Computed values

Within HSE06 hybrid DFT, As<sub>2</sub>K<sub>8</sub>O [P-1, triclinic] is found to have a computed band gap of 0.18 eV.

BaBiLiSe<sub>3</sub> [P2<sub>1</sub>/m, monoclinic] was studied in HSE06 hybrid DFT, where its computed band gap equals 2.10 eV.

NiNp<sub>3</sub>O<sub>12</sub>Rb<sub>2</sub> [R-3m, rhombohedral] was studied in r2SCAN meta-GGA, where its computed band gap equals 0.62 eV.

NaLi2AsBr6 [R3, No. 146] was studied in r²SCAN+rVV10, where its computed band gap equals 3.32 eV.

Within HSE06 hybrid DFT, In<sub>2</sub>Se<sub>4</sub>SnU [P2/m, monoclinic] is found to have a computed band gap of 0.64 eV.

AlMo<sub>2</sub>Sc [F-43m, cubic] was studied in HSE06 hybrid DFT, where its computed band gap equals 0.00 eV.

Au<sub>3</sub>CsRb<sub>2</sub>Sb<sub>2</sub> [R-3m, rhombohedral] was studied in HSE06 hybrid DFT, where its computed band gap equals 1.51 eV.

Within HSE06 hybrid DFT, BrCl<sub>4</sub>Tl<sub>5</sub> [R-3m, rhombohedral] is found to have a computed band gap of 2.91 eV.

C<sub>2</sub>H<sub>8</sub>AgAsF<sub>6</sub>N<sub>2</sub> [Pnma, orthorhombic] was studied in HSE06 hybrid DFT, where its computed band gap equals 4.16 eV.

Within HSE06 hybrid DFT, Ag<sub>2</sub>S<sub>2</sub>SeZr [C2/m, monoclinic] is found to have a computed band gap of 1.67 eV.

Within GW (G0W0@r²SCAN), HRbS [P2<sub>1</sub>/m, monoclinic] is found to have a computed band gap of 5.83 eV.

Within HSE06 hybrid DFT, NbI2Br2 [Immm] is found to have a computed band gap of 1.70 eV.

C<sub>34</sub>H<sub>42</sub>Cl<sub>2</sub>N<sub>2</sub> [P-1, triclinic] was studied in HSE06 hybrid DFT, where its computed band gap equals 4.70 eV.

Hf3PdAl3Si2 [P-62m] was studied in r2SCAN meta-GGA, where its computed band gap equals 0.00 eV.

Cd<sub>3</sub>O<sub>2</sub>S [Cc, monoclinic] was studied in HSE06 hybrid DFT, where its computed band gap equals 1.14 eV.

Within HSE06 hybrid DFT, Cd<sub>4</sub>F<sub>6</sub>S [P4<sub>2</sub>/nmc, tetragonal] is found to have a computed band gap of 3.37 eV.

In2VF6 [P21/c] was studied in HSE06 hybrid DFT, where its computed band gap equals 0.93 eV.

Within HSE06 hybrid DFT, YbBiBr6 [R3] is found to have a computed band gap of 2.21 eV.

Within HSE06 hybrid DFT, LiO<sub>5</sub>PZr [C2/c, monoclinic] is found to have a computed band gap of 6.19 eV.

Within r2SCAN meta-GGA, GaGe<sub>2</sub>Mg<sub>6</sub> [Immm, orthorhombic] is found to have a computed band gap of 0.00 eV.

Cu<sub>2</sub>Sn<sub>2</sub>Y [C2/m, monoclinic] was studied in r2SCAN meta-GGA, where its computed band gap equals 0.00 eV.

AgPt<sub>6</sub>Sb [Fm-3m, cubic] was studied in r2SCAN meta-GGA, where its computed band gap equals 0.00 eV.

AmLi<sub>3</sub>S<sub>3</sub> [R-3, rhombohedral] was studied in HSE06 hybrid DFT, where its computed band gap equals 1.67 eV.

Li<sub>3</sub>S<sub>6</sub>Sr<sub>2</sub>U [C2/m, monoclinic] was studied in HSE06 hybrid DFT, where its computed band gap equals 2.88 eV.